First-principles data

r2SCAN meta-GGA gives AlPt5 (P4/mmm) a ΔHf of -0.42 eV/atom.
DFT-LDA predicts that Al3Cu3Ir2 (P3m1) has a calculated energy band gap of 0.00 eV.